Crystal  Symmetry  System  Method  Remark  Result
In2Ga4AlAs7  #160  neutral In-on-Al antisite, 56-atom host supercell  evGW0@r2SCAN  -  computed widest gap near the Fermi level 0.958 eV; computed gap between filled and empty levels 0.958 eV
Mg4YCu2  #166  neutral Y vacancy, 28 atoms per supercell, pure elements as reference  PBEsol  doubtful  defect formation energy 1.6 eV
Hf2CrN3(001)  #139  13.1 Å thick  PBEsol+DMFT  -  largest lasting moment of a d shell in the paramagnet 2.835 μB; largest instantaneous moment of a d shell 3.179 μB
Ca2HgBr6  C2/m  -  MACE-MPA-0+D3(BJ) (machine-learned potential)  -  shear modulus (Hill average) 8.38 GPa; Young's modulus (Hill average) 21.77 GPa; Poisson's ratio (Hill average) 0.299
ScTa2Al4  #139  substitutional Hf impurity at the Sc site, on 1 of 4 sublattice sites  PET-MAD-S 1.6 (machine-learned potential)  -  substitution energy 0.3 eV
MgCd3Se2Te2  #8  -  r2SCAN  -  mean electron mass 0.12 electron masses
Al4Co4Ni4Cu3Ag  #71  -  HSE06  -  net moment 0.4 μB per atom
Ti3VMoC5  Cm  -  HSEsol  -  volume 10 Å³ per atom
Ag3NbSe2Te2  #35  neutral Nb-on-Te antisite, 32 atoms per supercell, pure elements as reference  r2SCAN+D3(BJ)  doubtful: it includes the strain energy of another functional's geometry  defect formation energy 5.4 eV
Heusler NbCo2Al  Fm-3m  Cd substituting for Co, 25% Cd  PBEsol  -  mean distance from the doped site to its 8 nearest neighbours 2.748 Å; change in volume per atom 9.871 %
Sn3Se4  -  substitutional Ga impurity at the Sn site (site 1 of 2) in a sheet, on 1 of 12 sublattice sites  SCAN+rVV10  doubtful: it includes the strain energy of another functional's geometry  substitution energy -0.4 eV
CdZn2S3(11-20)  #160  5.8 Å thick  HISS  -  computed smallest direct gap 3.828 eV
cadmium tin phosphide chalcopyrite  -  substitutional Ti impurity at the Sn site, on 1 of 8 sublattice sites  MS1  doubtful: it includes the strain energy of another functional's geometry  substitution energy -0.8 eV
Ca6Pd2Ge(10-10)  #189  13.4 Å thick  PBEsol  -  surface energy 0.6 J/m²
Fe5Pt4Pd  #10  -  vdW-DF  -  net moment 1.6 μB per atom
Mg2AuGaSe4(100)  #121  5.9 Å thick  PBEsol  -  surface energy 0.6 J/m²